Computed values

- amorphous Al2O3 film surface with an areal OH density of 7.2/nm², reaction O-H* + InMe3 → O-InMe2* + CH4 (InMe3 = trimethylindium), 1.11 nm² supercell: r²SCAN+rVV10 (remark: one patch of a glass that a learned potential made; the slab has a lower form) d(In–O) of the new bond in the product 2.22 Å